DFT results

Task: estimate the r2SCAN+rVV10 result for the reaction BuNH2 → C4H10N* + H* (by C-H scission; BuNH2 = butylamine) on clean W(110) (1.13 nm² supercell).
Answer: dTS(C–H) of the bond cleaved in the reaction 1.48 angstrom, lower limit of the transition-state imaginary frequency 1045 cm-1 and ZPE contribution to the energy of the transition state measured from the separated reactants -0.14 eV